Simulation summary

Compound  Symmetry  Case  Functional  Remark  Result
cubic In₂O₃  -  H interstitial next to a C dopant on an O site, charge 0, spin 1/2, about C1 symmetry, nucleus: In with 5 O at 2.15 to 2.26 Å, 1 C at 2.16 Å and 1 H at 2.41 Å, 2.16 Å from the atom with the most spin  PBEsol on HSE06 geometries  this charge is never the stable one; the isotropic part lacks core polarization  indium-115 isotropic HFC constant -68.3 MHz; anisotropic ¹¹⁵In hyperfine interaction constant b (A∥ = a + 2b) 12.6 MHz
amorphous In-Ga-Zn-O (In:Ga:Zn = 2:3:1)  -  Ga atom (neighbours O at 1.85, 1.88, 1.89 and 1.91 Å; nearest metal Zn at 2.93 Å; 2.15 Å from the defect) at an O vacancy (charge +2; the missing O was bonded to 1 In and 2 Ga; nearest metals Ga at 1.9 Å, In at 2.0 Å, Ga at 2.2 Å, In at 2.9 Å and Ga at 3.6 Å)  HSE06 on r²SCAN geometries  such values missed their lab check; a learned potential made the glass; includes a lasting rearrangement of the glass  ⁷¹Ga C_Q 30.7 MHz; asymmetry parameter of the nuclear quadrupole interaction 0.40
amorphous Ga-Zn oxide (Ga:Zn = 2:1)  -  O atom (bonded to 1 Ga and 2 Zn; 2.85 Å from the defect) at interstitial H (charge +1; as a hydroxyl; nearest metals Zn at 2.4 Å, Ga at 2.4 Å, Ga at 2.5 Å, Zn at 2.6 Å and Ga at 2.7 Å)  LAK on r²SCAN geometries  such values missed their lab check; a learned potential made the glass; the sign means little, as η is near 1  ¹⁷O quadrupole coupling constant (C_Q) 3.84 MHz
5-coordinated surface site of GaF₃ (011̄2)  -  reaction Ga* + PEt3(g) → Ga(PEt3)* at a top Ga atom (originally bonded to 5 F), surface area of 2.01 nm² per cell  rev-vdW-DF2//r²SCAN+rVV10  not checked against measurements; a state may be metastable  reaction energy for uptake of the ligand -2.29 eV
fluorinated (101̄0)-oriented wurtzite ZnO, fluorine areal density 11.9×10¹⁴ cm⁻²  -  ligand transfer F* + SiHCl3 → Cl* + SiHFCl2, which hands Cl to a top Zn atom (originally bonded to 4 F and 1 O), surface area of 1.34 nm² per cell  r²SCAN+rVV10  not checked against measurements; the ligand ends on another atom; the surface is metastable, as it has a lower form  reaction energy from the separated reactants to the separated products -1.09 eV
am-InGaZnO₄  -  O atom (neighbours Ga at 1.86 Å (which has 4 O), Zn at 2.05 Å (5 O), Zn at 2.06 Å (4 O), In at 2.20 Å (5 O); 2.38 Å from the defect) at an O vacancy with one H 2.7 Å away (charge -1; as H on metal; the missing O was bonded to 1 In and 2 Zn; the metals nearest to the vacant site are Zn at 1.2 Å, Zn at 1.8 Å, In at 2.3 Å, Ga at 2.9 Å and Ga at 2.9 Å)  HSE06 ΔSCF on r²SCAN geometries  not checked against measurements; a learned potential made the glass; metals trap two of the electrons, and in HSE06 such forms are almost never as stable as charge +1; without the cell's charged background, about 0.2 eV higher per unit of positive charge  EB(O 1s) − ⟨EB(O 1s, defect-free film)⟩ 0.26 eV
RuTi  Pm3̄m  Mn dopant on a Ti site, chemical potentials bounded by the elemental phases or spontaneous vacancy formation, competing compounds not considered  optB86b-vdW on r²SCAN geometries  not checked against measurements; may not be converged with the cell's size  heat of solution of bulk manganese at the Ru-rich limit 0.04 eV; heat of solution of bulk manganese at the Ti-rich limit 1.57 eV
bare monoclinic ZrO2(-111)  -  C atom (bonded to O and Co) of intact adsorbed CoCp(CO)2, coverage 0.75 per nm²  r²SCAN ΔSCF on r²SCAN+rVV10 geometries  not checked against measurements; less sure, as electrons probably drifted into a level that the hole pulls down  core-level C 1s binding-energy shift (relative to C bonded to O and Co in gaseous CoCp(CO)2) -1.41 eV; final-state (screening) part of the C 1s shift (relative to C bonded to O and Co in gaseous CoCp(CO)2) -1.70 eV
(0001) face of hexagonal-phase La₂O₃ after hydroxylation, with OH at an areal density of 10.0 nm⁻²  -  Cl atom (in Cl3Ti; bonded to Ti, and to La of the surface; accepting 2 H bonds from O; one of 2 alike) of the adsorbed product of the step O-H* + TiCl4 → O-TiCl3* + HCl, at a coverage of 0.83/nm²  PBEsol ΔSCF on r²SCAN+rVV10 geometries  not checked against measurements; one of several forms of this termination; the surface is metastable, as it has a lower form; the product may have lower forms; a little less sure, as it converged slowly  Cl 2p3/2 binding energy minus that of Cl bonded to Ti in gaseous TiCl₄ -4.00 eV
Ag diffusion along the Ir(111)/Ti-terminated TiN(111) coincidence interface  -  coincidence-site match of 16:13 surface cells, θ = 13.9°, TiN strain 0.8%, 0.8%  DFT (PBEsol)  the same calculation in r2SCAN missed its lab check; an idealized interface; metastable, as the host can rebuild around the defect  energy difference between the substitutional Ag–vacancy pair on Ir sites and the most stable state of Ag there 1.33 eV
am-Ga₂O₃  -  O atom (bonded to 3 Ga; 3.34 Å from the defect) at interstitial H (charge -1; as a hydroxyl; nearest metals Ga at 2.3 Å, Ga at 2.3 Å, Ga at 2.4 Å, Ga at 2.5 Å and Ga at 2.9 Å)  HSE06 on r²SCAN geometries  such values missed their lab check; a learned potential made the glass; metals trap two of the electrons; includes a lasting rearrangement of the glass  ¹⁷O quadrupole coupling constant (C_Q) 4.39 MHz
amorphous indium-zinc oxide (1:2 In:Zn)  -  In atom (bonded to 5 O; 2.86 Å from the defect) at an O vacancy (charge +2; the missing O was bonded to 1 In and 3 Zn; nearest metals Zn at 2.0 Å, Zn at 2.1 Å, Zn at 2.5 Å, In at 2.8 Å and In at 2.9 Å)  HSE06 on r²SCAN geometries  such values missed their lab check, which had only other elements; a learned potential made the glass; includes a lasting rearrangement of the glass; the sign means little, as η is near 1  C_Q(¹¹⁵In) -171 MHz
amorphous In-Ga-Zn-O (In:Ga:Zn = 4:2:3)  -  O atom (bonded to 3 In and 1 Zn; 3.17 Å from the defect) at an O vacancy holding one H (charge -1; as H on metal; the missing O was bonded to 1 In, 1 Ga and 2 Zn; nearest metals Ga at 1.7 Å, Zn at 1.9 Å, Zn at 1.9 Å, In at 2.6 Å and Ga at 3.2 Å)  HSE06 on r²SCAN geometries  such values missed their lab check; a learned potential made the glass; metals trap two of the electrons, and in HSE06 such forms are almost never as stable as charge +1  ¹⁷O quadrupole coupling constant (C_Q) 3.14 MHz
diamond cubic Si  -  Sb substitutional next to an As substitutional, M_tot = 1 μ_B at q = +1, M_tot = 0 μ_B at q = 0  DFT (r2SCAN)  it has rearranged away from the named sites; the pair isn't bound at some charges; this method missed its lab check  (+/0) thermodynamic transition level above the valence band edge 0.67 eV; (+/0) thermodynamic transition level below the conduction band edge 0.10 eV
4H-SiC  P6₃mc  Sc dopant on a Si site next to a B dopant on a Si site, charge-state-specific ground-state geometry  DD-r²SCAN  the pair may not be bound; not checked against measurements  lowest diagonal component of the elastic dipole tensor in its principal axes, for charge state -2 and a Fermi level at the valence band edge (positive if it swells the crystal) 5.2 eV; intermediate principal value of the elastic dipole tensor (positive = expansive) for charge state -2, Fermi level at the VBM 5.3 eV; largest principal value of the elastic dipole tensor in charge state -2 with the Fermi level at the VBM (positive for lattice expansion) 7.2 eV
Si3H8 adsorbed on Si-terminated PtSi(011) (axes b < a < c) precovered with 6.3 Cl per nm²  -  1.58 nm² cell  rev-vdW-DF2  this method missed its lab check on clean surfaces  binding energy to the surface (negative if bound) -0.36 eV; E_ads − E_ads(clean surface), positive if weaker 0.12 eV
CH₃CHCH₂–H bond-breaking step CH₃CH₂CH₂* → CH₃CHCH₂* + H* on Al-terminated D023-ZrAl₃(110)  -  -  harmonic transition-state theory on r²SCAN+rVV10//rev-vdW-DF2  the same calculation in rev-vdW-DF2 missed its lab check on barriers  log10 of the rate constant of the forward reaction in s⁻¹ at 200 °C 3.0; log10 of the rate constant of the forward reaction in s⁻¹ at 300 °C 4.8; log10 of the rate constant of the forward reaction in s⁻¹ at 400 °C 6.0; common logarithm of the rate constant of the back reaction in s⁻¹ per site, at 300 °C and unit coverages 5.5
bare monoclinic HfO2(-111)  -  surface Hf atom (bonded to 6 O, and to N of the adsorbate; 1.1 Å below the adsorbate-free surface's top heavy atom) beside intact adsorbed HNMe2, coverage 0.76 per nm²  HSE06 ΔSCF on r²SCAN+rVV10 geometries  its lab check passed, but had no case like this; less sure for a transition metal in a compound  Hf 4f7/2 CLS relative to the substrate component 0.20 eV
acid hydrolysis reaction of Si(OH)₃-OTi(OH)₃ with H₃O⁺ (aqueous Si–O cleavage, Ti silicate cluster model)  -  3 additional explicit water molecules, 1 M etchant, associative mechanism  ωB97M-V/SMD//B3LYP-D4  this method missed its lab check; the change with temperature is unreliable; the metal has fewer neighbors than in many solids, so may react far more easily than its film; the metal may hold too few waters; forms with a further bridge, which can be much lower, were left out  activation free energy at 80 °C (largest rise from the reactants or any earlier minimum) 58.6 kJ/mol; log10 of the Eyring rate constant per bond (s⁻¹) at 80 °C and 1 M etchant 4.2; activation free energy at 160 °C (largest rise from the reactants or any earlier minimum) 78.5 kJ/mol; log10 of the Eyring rate constant per bond (s⁻¹) at 160 °C and 1 M etchant 3.5
N₂H₄* → NH₂NH* + H* on Ru(0001) precovered with 2.0 CH₂CHCHCH₂/nm²  -  in-plane cell area 1.02 nm²  harmonic transition-state theory on optB88-vdW//rev-vdW-DF2  the same calculation in rev-vdW-DF2 missed its lab check on clean surfaces' barriers; any barrier to entering the layer is left out  base-10 logarithm of the reaction probability per incident gas molecule at 300 °C, if not blocked by the layer 0.0
the aqueous equilibrium [Ta(H3SiO4)2(OH)3(H2O)] ⇌ [Ta(H3SiO4)2(OH)4]⁻ + H⁺  -  ligand, in any protonation state: silicate  ωB97M-V/C-PCM//B3LYP-D4 with no outer waters and a literature proton hydration energy  the same calculation in ωB97M-V/SMD missed its lab check  −log₁₀ Ka (T = 25 °C) 0.9
rock-salt-structured MgO with 4 Y-for-Mg substitutions and 2 Mg vacancies among 16 formula units  -  lowest-energy configuration found, zero stress, space group C2, pseudocubic axes with a ≤ b ≤ c  r²SCAN+rVV10  this method missed its lab check  soft phonon frequency for polarization along a 407 cm^-1; soft-mode wavenumber along b 93 cm^-1; ω_soft (E ∥ c) 93 cm^-1; fraction of the a-axis ionic permittivity due to the soft mode 0.10; Δε_soft/ε_ion along b 0.19; fraction of the c-axis ionic permittivity due to the soft mode 0.19
Cl replacing Cu at the coincidence interface between the Al-terminated (001) face of θ-phase CuAl₂ and a graphene bilayer  -  a single solute atom per 1.08 nm², 3:20 in-plane cell ratio, misoriented by 15°, graphene strained 3.5%/-0.4%  RPBE+D4  not checked against measurements; an idealized interface, with no sites tried inside the graphene; its dispersion energy is unsure; its electronic state is unsure; the solute relaxes over 1 Å off that site  segregation energy from its most stable form, off the lattice sites beside an empty Cu site, in bulk CuAl2 (negative if bound) (most stable site) -2.81 eV
free-standing HfO₂ slab (parent phase: polar orthorhombic Pca21, orientation: (100), cation layers: 6)  -  polar axis c, 1×2 cell, bare, 1 Ta for Hf and 1 N for O per 51 Å² cell, dopants in the outermost cation layer  one-shot HSE06 on r²SCAN+rVV10 orbitals and geometries  the same calculation in r2SCAN+rVV10 missed its lab check; the doped film is only metastable with the dopants in the middle  energy of segregation from the centre of the film (negative if favourable) -0.672 eV per Ta
indium substituting for hafnium near the interface of amorphous HfO₂ on amorphous In₂O₃  -  at a depth of 5.4 Å in amorphous HfO₂ from interface 1, 7-fold coordinated by O  hybrid DFT (HSE06)  one site in one model; a metastable level; this method missed its lab check  E(0/-1) − EV, with EV of amorphous In₂O₃ 0.73 eV; energy from the 0/-1 transition level up to the amorphous In₂O₃ CBM 1.31 eV; E(0/-1) − EV, with EV of amorphous HfO₂ 0.99 eV; energy from the 0/-1 transition level up to the amorphous HfO₂ CBM 4.56 eV
clean p(2×2)-reconstructed Si₀.₅Ge₀.₅(100) surface with asymmetric dimers  -  surface Si atom (bonded to 2 Si and Ge, and to Cl and Ti of the adsorbate; 0.7 Å below the adsorbate-free surface's top heavy atom) beside reacted TiCl4 (split into Cl3Ti (on Ge and Si) and Cl (on Si)), at a coverage of 0.82/nm²  PBEsol ΔSCF on r²SCAN+rVV10 geometries  its lab check passed, but had no case like this; one random arrangement of the alloy; other products may be lower  Si 2p3/2 BE (vs. E_vac of the adsorbate-free surface, one-point calibration to experiment) 105.03 eV; Si 2p3/2 CLS relative to the substrate component 0.73 eV
Si-terminated ZrSi₂(021) surface with one Si atom at 0.4 Å depth replaced by Zn  -  in the c < a < b setting  rev-vdW-DF2  this method missed its lab check on pure metals  E_sub (Zn replacing Si, solid Zn and Si as references) 0.41 eV; segregation energy E_seg with respect to the same type of site at a depth of 5.3 Å (negative if this site is favoured) -0.33 eV
beta-Si3N4  P63/m  vacancy of Si next to interstitial H, net spin 1 μB at charge 0 and 0 μB at charge -1  DD-r²SCAN  such values missed their lab check  E_rel (q = 0, from the q = -1 geometry) 0.90 eV; S (q = 0, from the q = -1 geometry) 11; effective mode energy in charge state 0, one-dimensional 0/-1 configuration coordinate 73 meV; E_rel (q = -1, from the q = 0 geometry) 0.97 eV; S (q = -1, from the q = 0 geometry) 11; effective mode energy in charge state -1, one-dimensional 0/-1 configuration coordinate 80 meV
gas-phase dissociative ionization e⁻ + CrO2(OiPr)2 → CrO(OiPr)2 + O⁺ + 2 e⁻  -  -  B2GP-PLYP-D3(BJ)//ωB97X-D3(BJ)  not checked against measurements; the double hybrid and the other functionals disagree; spin-contaminated  Eth (thermochemical, 0 K) 20.07 eV
amorphous indium-gallium oxide (1:2 In:Ga)  -  O atom (bonded to 3 In and 1 Ga; 3.84 Å from the defect) at interstitial H (charge -1; as a hydroxyl; nearest metals Ga at 2.4 Å, In at 2.7 Å, Ga at 2.8 Å, Ga at 3.1 Å and Ga at 3.2 Å)  DFT (r2SCAN)  not checked against measurements; a learned potential made the glass; metals trap two of the electrons, and in HSE06 such forms are almost never as stable as charge +1; includes a lasting rearrangement of the glass; without the cell's charged background, about 0.2 eV higher per unit of positive charge; with the core hole its sign may differ  O 1s BE shift (initial state only) vs. mean O BE of the defect-free film -0.43 eV; initial-state chemical shift of the O 1s XPS binding energy from the same atom's defect-free value -0.17 eV
GaAlSb₂  P4̄m2  Ni dopant on a Ga site, ordered alloy  r²SCAN+rVV10 with HSE06 band edges  spin-orbit coupling matters here, and is left out; less sure for a partly filled d or f shell; this method missed its lab check  (0/-) thermodynamic transition level above the valence band edge 0.41 eV; (0/-) thermodynamic transition level below the conduction band edge 0.68 eV
amorphous Al₂O₃ bearing 7.2 OH groups per square nanometer  -  O atom (bonded to C and Si; one of 3 alike) of intact adsorbed Si(OEt)4, at a coverage of 0.45/nm²  r²SCAN ΔSCF on r²SCAN+rVV10 geometries  not checked against measurements; one small patch, and a learned potential made the glass; the surface is metastable, as it has a lower form  O 1s binding energy shift vs. O bound to C and Si in gaseous Si(OEt)4 0.46 eV; initial-state part of the O 1s shift (relative to O bonded to C and Si in gaseous Si(OEt)4) 1.11 eV; final-state (screening) part of the O 1s shift (relative to O bonded to C and Si in gaseous Si(OEt)4) -0.65 eV